Computed values

* ZrO2I2 in #2: LDA (remark: doubtful) electron effective mass 2.13 m_e
* Sc3RhAu2 in #123, neutral Sc vacancy (next to 4 Au, 4 Rh and 6 Sc), pure-element reservoirs, 24-atom supercell: GGA-PBEsol formation energy 2.86 eV
* CdSnAsSb in R3m, (11-20) surface, 6.7 Å film: MS-PBEl density of states within about 0.2 eV of the Fermi level 0.320 states/eV per atom
* (110) MgYPd2 surface in #123, 7.1-Å-thick slab: GGA-PBEsol calculated band gap 0.00 eV
* (110) CdSn3Te4 surface in #123, 6.2-Å-thick slab: HSE (remark: doubtful: it includes the strain energy of another functional's geometry) surface energy 0.11 J/m2
* Cd5ZnSe5Te in Pmm2: HSE lattice constant a 4.330 Å, lattice constant b 4.349 Å, lattice constant c 18.46 Å
* Pd2Au5Ag in #55, neutral Au vacancy (site 2 of 3), pure-element reservoirs, 32-atom supercell: r²SCAN formation energy 1.10 eV
* (100) ScZrS surface in #129, 5.4-Å-thick slab: AM05 work function 2.86 eV
* (100) BeZn2Te3 surface in #44, 8.4-Å-thick slab: MS0 ionization potential 5.43 eV
* H4MnPO5F in #2, Cr-on-Mn substitution, substitution level 1/4: HSE calculated widest gap near the Fermi level 3.585 eV, calculated gap between filled and empty levels 3.585 eV, net spin moment of the cell 19 μB, largest spin moment on one atom 4.460 μB
* NaRuPb2O6 in P21/c, (001) surface, 16.1 Å film: GGA-PBEsol density of states within about 0.2 eV of the Fermi level 0.298 states/eV per atom, spin polarisation near the Fermi level 46.23 %, largest spin moment on one atom 0.737 μB
* Mn3WO6 in #148, neutral Mn vacancy, 40-atom simulation cell: GGA-PBEsol (remark: not the ground state) net spin moment of the cell 53 μB, largest spin moment on one atom 4.113 μB